Computed values

[r2SCAN] tetragonal Cr3PtN in No. 115: formation enthalpy = -0.52 eV/atom